DFT results

According to DFT-r2SCAN, SrCu2Al2 (No. 129) has a real part of the dielectric constant at a wavelength of 633 nm of -14 and an optical dielectric constant (imaginary part, 633 nm) of 12. At the DFT-r2SCAN level, Li3Cu2Ge2 (R-3m) shows a real part of the dielectric constant at a wavelength of 633 nm of -8.0 and an optical dielectric constant (imaginary part, 633 nm) of 8.3. According to DFT-r2SCAN, Ba3Pd4In4 (No. 217) has a real part of the dielectric constant at a wavelength of 633 nm of -2.1 and an optical dielectric constant (imaginary part, 633 nm) of 9.1. At the r2SCAN+rVV10 level, BaSr3Pt (I4mm) shows a real part of the dielectric constant at a wavelength of 633 nm of -5.8 and an optical dielectric constant (imaginary part, 633 nm) of 8.3. According to DFT-r2SCAN, MgPt3In2 (No. 10) has a real part of the dielectric constant at a wavelength of 633 nm of -8.6 and an optical dielectric constant (imaginary part, 633 nm) of 12. According to DFT-r2SCAN, Fe2Rh3Zn (No. 123) has a real part of the dielectric constant at a wavelength of 633 nm of 6.6 and an optical dielectric constant (imaginary part, 633 nm) of 34. According to DFT-r2SCAN, IrZn7 (No. 225) has a real part of the dielectric constant at a wavelength of 633 nm of -7.2 and an optical dielectric constant (imaginary part, 633 nm) of 21. According to DFT-r2SCAN, La3Ni2Ag2Si4 (No. 71) has a real part of the dielectric constant at a wavelength of 633 nm of 4.6 and an optical dielectric constant (imaginary part, 633 nm) of 12.